DFT results

## wurtzite-structure AlN containing 12.5 at.% calcium and 12.5 at.% silicon relative to total cations, stress-free, one quasi-random Al36Ca6Si6N48 cell, uniform polarization reversal through the layered hexagonal structure
DFT (PBEsol) results
remark: not checked against measurements
energy barrier for polarization reversal: 226.5 meV per formula unit
end-point energy difference of the switching path (final minus initial) at fixed dopant arrangement: -6.5 meV per formula unit
spontaneous polarisation along c, taken as half the switched charge: 128.7 μC cm⁻²